Computed values

| compound | space group | case | theory | remark | result |
|---|---|---|---|---|---|
| intermetallic CaMgZn2Al(100) | I-4m2, tetragonal | 6.3 Å slab | r2SCAN | - | density of states within about 0.2 eV of the Fermi level 0.560 states/eV per atom |
| Mo | Pm-3n | (001) surface, 5.6 Å film | r2SCAN+SOC | - | density of states within about 0.2 eV of the Fermi level 1.332 states/eV per atom |
| Co8In | I4/mmm | (001) surface, 7.1 Å film | HSE06 | doubtful: the cells may be in different spin or electronic states, so their differences needn't come from the stated change | density of states within about 0.2 eV of the Fermi level 0.241 states/eV per atom; spin polarisation near the Fermi level 22.53 %; largest spin moment on one atom 2.022 μB |
| iron thallium selenide Fe2TlSe2 | I4/mmm, tetragonal | (100) surface plane, 3.6 Å slab | PBEsol | - | density of states within about 0.2 eV of the Fermi level 0.507 states/eV per atom; spin polarisation near the Fermi level 18.57 %; largest spin moment on one atom 2.576 μB |
| intermetallic IrBi2 | C2/m, monoclinic | - | TM | - | density of states within about 0.2 eV of the Fermi level 0.502 states/eV per atom |
| ordered Hf0.5Ti1.5Mn | P4/mmm, tetragonal | - | PBEsol | - | density of states within about 0.2 eV of the Fermi level 1.190 states/eV per atom; shear modulus (Hill average) 39.71 GPa; Young's modulus (Hill average) 109.5 GPa; elastic constant C11 283.8 GPa; elastic constant C12 94.54 GPa; elastic constant C13 105.0 GPa |
| intermetallic Ti2CrZn(110) | P4/mmm, tetragonal | 4.3 Å slab | HSE06 | - | density of states within about 0.2 eV of the Fermi level 0.663 states/eV per atom |
| lanthanum ruthenium silicide La2RuSi | R3m, rhombohedral | (11-20) surface plane, 6.3 Å slab | r2SCAN+SOC | - | density of states within about 0.2 eV of the Fermi level 0.750 states/eV per atom |
| Ag2AsSe3(010) | Imm2, orthorhombic | 6.0 Å slab | r2SCAN | doubtful | density of states within about 0.2 eV of the Fermi level 0.349 states/eV per atom |
| intermetallic Co3Cu | - | (11-20)-oriented film, ~7 Å thick ({110} of the parent cubic lattice), outermost Cu replaced by Pt | BEEF-vdW | - | density of states within about 0.2 eV of the Fermi level 1.017 states/eV per atom; spin polarisation near the Fermi level -74.56 %; largest spin moment on one atom 1.855 μB |
| intermetallic Rh2Pt7(10-10) | P-31m, trigonal | 16.5 Å slab | r2SCAN | - | density of states within about 0.2 eV of the Fermi level 1.804 states/eV per atom |
| FeCoPI | Pmm2, orthorhombic | - | PBEsol | - | density of states within about 0.2 eV of the Fermi level 0.601 states/eV per atom; mean Fermi velocity 2.782 10⁵ m/s |
| intermetallic ScZr7 | Immm, orthorhombic | - | HISS | - | density of states within about 0.2 eV of the Fermi level 0.383 states/eV per atom |
| barium indium oxide Ba4In2O | I4_1/amd, tetragonal | (001) surface plane, 22.8 Å slab | BEEF-vdW | - | density of states within about 0.2 eV of the Fermi level 0.881 states/eV per atom |
| nickel selenide NiSe | P4_2/mnm, tetragonal | (101) surface plane, 9.3 Å slab | PBEsol | - | density of states within about 0.2 eV of the Fermi level 0.853 states/eV per atom |
| intermetallic Pt5Au(110) | P4/mmm, tetragonal | 9.9 Å slab | r2SCAN | doubtful | density of states within about 0.2 eV of the Fermi level 1.394 states/eV per atom |
| intermetallic AgCu9(110) | P4/m, tetragonal | 12.2 Å slab | PBEsol | doubtful | density of states within about 0.2 eV of the Fermi level 0.301 states/eV per atom |
| monoclinic V6C5(110) | C2/m, monoclinic | 12.5 Å slab | PBEsol | - | density of states within about 0.2 eV of the Fermi level 0.597 states/eV per atom |
| Y2TeSe | P4mm | (110) surface, 8.7 Å film | r2SCAN | - | density of states within about 0.2 eV of the Fermi level 0.403 states/eV per atom |
| potassium palladium nickel hydride K2PdNiH6 | P-3m1, trigonal | - | LDA | - | density of states within about 0.2 eV of the Fermi level 0.112 states/eV per atom |
| intermetallic BaHg2(110) | Imma, orthorhombic | 10.8 Å slab | LDA | - | density of states within about 0.2 eV of the Fermi level 0.775 states/eV per atom |
| Hf3SSe2Te3 | R3, rhombohedral | - | rev-vdW-DF2 | - | density of states within about 0.2 eV of the Fermi level 0.219 states/eV per atom |
| intermetallic MnFe2Co | Pmm2, orthorhombic | - | r2SCAN | - | density of states within about 0.2 eV of the Fermi level 0.504 states/eV per atom; spin polarisation near the Fermi level -41.84 %; largest spin moment on one atom 3.504 μB |
| intermetallic Ti2NbAl9(001) | Immm, orthorhombic | 17.2 Å slab | PBEsol | - | density of states within about 0.2 eV of the Fermi level 0.489 states/eV per atom |